When the point defect Cu_Mg in periclase (MgO) (RTA solution at 300 K, charge-neutral centers with 1 unpaired electron, N_def = 1×10^20 cm^-3) is calculated with HSE06 (partly with r2SCAN force constants) + T-matrix and Boltzmann transport (remark: the same calculation in r2SCAN missed its lab check; leaves out scattering by the defect's spin or reorientation; from a small supercell, whose images affect the defect strongly), the frequency at which the cumulative κ_L reaches 50% of its total is 7.0 THz and the phonon mean free path ℓ at which the normalised accumulated κ is 50% is 25 nm.